Simulation summary

lithium vanadium chromium oxide (Li2VCrO4) in No. 12, -1.5% [001] uniaxial strain by PET-OMat-S (machine-learned potential) => strain energy per atom 1.445 meV per atom, axial stress under uniaxial loading (tensile positive) -3.329 GPa
1T-TiSe2 in No. 164, ε_biax = +1.5% in the (0001) plane, all other strains zero by PBE+D2 => density of states within about 0.2 eV of the Fermi energy 0.301 states/eV per atom, Fermi velocity averaged over the Fermi surface 3.834 10⁵ m/s
cadmium telluride (CdTe) by GW (G0W0@PBE) => calculated min. direct gap 1.447 eV; vs measured: band gap 1.47 eV (zinc blende, 298 K)
vanadium sulfide (VS2) in No. 164 by vdW-DF-cx => lowest zone-centre optic mode frequency (negative when imaginary) 245.3 cm⁻¹
yttrium scandium nitride (YSc2N3) in No. 139 by PET-MAD-S 1.6 (machine-learned potential) => bulk elastic modulus 167 GPa
C1 Fe1 P1 in No. 166 by rev-vdW-DF2 => crystallographic density Dx 4.488 g/cm^3, average nearest-neighbor distance ⟨dNN⟩ 1.985 Å, lattice constant a 2.543 Å, lattice parameter c 39.17 Å, avg. NN distance at the Fe site (15 neighbors) 2.848 Å
La2O3 in P6/mmm, +2% biaxial strain in the (0001) plane by GGA-PBE => calculated min. direct gap 1.874 eV; vs measured: La2O3 (C-form, Ia-3): optical gap 5.6 eV (film, onset of strong absorption, UV absorption edge)
LiAg3H4F8 in R-3m, at 6 GPa by LDA => electron effective mass 0.58 mₑ
cobalt vanadium oxide (CoV3O7) in No. 148 by PBE+U => volume 12 Å³ per atom
ordered InTe0.5Se0.5 in No. 160 by PBE+D3 => bulk elastic modulus 25 GPa
indium gold oxide (InAu7O4) in No. 12, (100) biaxial strain, ε = +3% by GGA-PBE => strain energy per atom 2.323 meV per atom, direction-averaged in-plane stress σip (positive for tension) 0.657 GPa
C8 Pb1 Si7 in No. 160, (0001) biaxial strain, ε = +0.5% by GGA-PBEsol => strain energy per atom 0.785 meV per atom, direction-averaged in-plane stress σip (positive for tension) 2.519 GPa